Compound	Theory	Structural energy difference relative to the Pbcn form [meV/atom]
rutile TiO2	PET-OMAD-S (machine-learned potential)	2.44